## BaGa5 (P6/mmm, hexagonal)
WC results
density of states within about 0.4 eV of the Fermi energy: 0.446 states/eV per atom